Computed values

Calculations on oxygen interstitial defect in amorphous In-Ga-Zn oxide of metal composition In:Ga:Zn = 2:1:1 (q = -1, d(O–In) = 2.25, 2.26 Å, d(O–Zn) = 2.35 Å) with DFT (r2SCAN) (remark: a learned potential made the glass) yield an atoms-in-molecules (AIM) charge on that oxygen atom of -0.88 e. Calculations on O_i in a-InGaZnO4 (quench rate 270 K/ps) (defect charge -1, three O–Ga bonds of 1.97, 2.04 and 2.08 Å) with DFT (r2SCAN) (remark: a learned potential made the glass; a lower form of another sort isn't counted; the holes would rather be in the valence band) yield an atoms-in-molecules (AIM) charge on that oxygen atom of -0.95 e. With DFT (r2SCAN), we obtain for interstitial O in amorphous Ga-Zn oxide (Ga:Zn = 1:1) (charge -1, with O bonded to Zn at 2.00 Å, Zn at 2.10 Å, Zn at 2.22 Å) (remark: a learned potential made the glass) an atoms-in-molecules (AIM) charge on that oxygen atom of -0.83 e. With DFT (r2SCAN), we obtain for oxygen interstitial defect in amorphous In-Ga-Zn oxide of metal composition In:Ga:Zn = 5:1:3 (charge -1, with O bonded to Zn at 1.94 Å, Zn at 1.95 Å, Zn at 2.11 Å, Zn at 2.12 Å) (remark: a learned potential made the glass) an atoms-in-molecules (AIM) charge on that oxygen atom of -1.21 e. Calculations on interstitial O in amorphous In-Ga oxide (In:Ga = 1:2) (charge -1, with O bonded to Ga at 2.01 Å, In at 2.32 Å) with DFT (r2SCAN) (remark: a learned potential made the glass) yield an atoms-in-molecules (AIM) charge on that oxygen atom of -0.86 e. With DFT (r2SCAN), we obtain for oxygen interstitial defect in amorphous In-Ga-Zn oxide of metal composition In:Ga:Zn = 1:3:6 (defect of charge -1, O–Ga, O–Zn and O–Zn bonds 1.80, 1.95 and 1.97 Å long, respectively) (remark: a learned potential made the glass; a lower form of another sort isn't counted) an atoms-in-molecules (AIM) charge on that oxygen atom of -1.05 e. With DFT (r2SCAN), we obtain for a-In-Zn-O (In:Zn = 1:2) containing an O_i defect (charge -1, with O bonded to Zn at 1.94 Å, Zn at 1.95 Å, Zn at 1.99 Å, In at 2.27 Å) (remark: a learned potential made the glass; a lower form of another sort isn't counted) an atoms-in-molecules (AIM) charge on that oxygen atom of -1.14 e. With DFT (r2SCAN), we obtain for a-In-Ga-O (In:Ga = 2:1) containing an O_i defect (q = -1, d(O–Ga) = 1.98, 2.07 Å, d(O–In) = 2.44 Å) (remark: a learned potential made the glass) an atoms-in-molecules (AIM) charge on that oxygen atom of -0.99 e.